{"compound": "GaInAg2O4", "space_group": "P2/m", "system": "1 + 1 superlattice", "method": "hybrid DFT (HSE06)", "density [g/cm³]": 7.182, "mean distance to the nearest neighbour [Å]": 2.049, "lattice constant a [Å]": 5.468, "lattice constant b [Å]": 3.148, "lattice constant c [Å]": 6.510, "β of the conventional cell [°]": 106.7}
{"compound": "tetragonal WBaO4", "method": "DFT (LDA)", "remark": "doubtful: it includes the strain energy of another functional's geometry", "formation energy [eV/atom]": -3.00, "expt.": "formation enthalpy = -1634 kJ/mol (tetragonal)"}